Computed values

At the HSE06 hybrid DFT level, a missing oxygen atom near the interface of o-HfO2(100) on a-Al2O3 (1.0 Å into the amorphous Al2O3 from interface 2, at a site bonded to 2 Al + 1 Hf) (remark: one site in one model; shallow levels aren't counted; a lower structure may be missing) shows an equilibrium defect charge state for EF at the orthorhombic HfO2 VBM of 2 e and a lowest-formation-energy charge state at the CBM of orthorhombic HfO2 of 0.00 e.